{"compound": "LaZnAl3", "space_group": "I4mm", "method": "anisotropic Eliashberg theory in r2SCAN", "superconducting transition temperature from anisotropic Eliashberg theory in r2SCAN, including any correction for spin-orbit coupling [K]": 0.0}
{"compound": "Bi3OsTh4", "space_group": "No. 13", "system": "(010) surface", "method": "r2SCAN+rVV10", "workfunction [eV]": 3.93}